| crystal | symmetry | functional | hole eff. mass (directional harmonic avg.) [m0] |
|---|---|---|---|
| CdNaCsS2 | I-4m2, No. 119 | TPSS | 0.923 |